First-principles data

| Compound | Symmetry | Case | Functional | Remark | Formation energy E_f [eV] |
|---|---|---|---|---|---|
| YLuSc2O6 | R3 | neutral Y vacancy, 40-atom cell, from the pure elements | PET-OMat-S (machine-learned potential) | - | 12.69 |
| In₂GaSb₃ | P2₁, No. 4 | neutral indium vacancy (V_In) (site 2 of 2), 24-atom simulation cell, with respect to the elemental phases | HSE06 hybrid DFT | doubtful: it includes the strain energy of another functional's geometry | 3.14 |
| HfNb2TiO8 | Pmm2 | neutral Ti-on-Nb antisite (site 1 of 2), 24-atom cell, from the pure elements | rMS-RPBEl | doubtful: it includes the strain energy of another functional's geometry | -2.05 |
| YNb₂Al₄ | I4/mmm, No. 139 | neutral antisite aluminum on the niobium sublattice (Al_Nb), 28-atom simulation cell, with respect to the elemental phases | optB88-vdW | doubtful: it includes the strain energy of another functional's geometry | 0.36 |
| CaFe₂Ni₃ | P6/mmm, No. 191 | neutral calcium interstitial (Caᵢ), 36-atom simulation cell, with respect to the elemental phases | r2SCAN+rVV10 | - | 1.14 |
| Ca₅Se₄Te | I4/m, No. 87 | neutral hydrogen interstitial (Hᵢ), 30-atom simulation cell, with respect to the elemental phases | r2SCAN meta-GGA | - | 1.96 |
| Zr₂N | P3̄m1, No. 164 | neutral carbon interstitial (Cᵢ), nitrogen-rich, 27 atoms/cell | HSE06 hybrid DFT | doubtful: it includes the strain energy of another functional's geometry | -2.01 |
| Mg₂Zn₂Se₃Te | Cm, No. 8 | neutral tellurium vacancy (V_Te), 32-atom simulation cell, with respect to the elemental phases | HSE06 hybrid DFT | doubtful: it includes the strain energy of another functional's geometry | 3.32 |
| In5Al3Sb8 | Cm | neutral In vacancy (site 1 of 5), 48-atom cell, from the pure elements | DFT (PBEsol) | - | 2.03 |
| CaTiP2O8 | C2/m | neutral P vacancy, 36-atom cell, from the pure elements | HSE06 hybrid DFT | - | 11.28 |
| HfSn2GeO8 | Immm | neutral O vacancy (next to 1 Ge, 1 Hf and 1 Sn), 24-atom cell, from the pure elements | SevenNet-l3i5 (machine-learned potential) | - | 4.18 |
| Ag₂SnBiTe₄ | P2/m, No. 10 | neutral antisite silver on the tin sublattice (Ag_Sn), 32-atom simulation cell, with respect to the elemental phases | r2SCAN+SOC | doubtful: it includes the strain energy of another functional's geometry | 0.79 |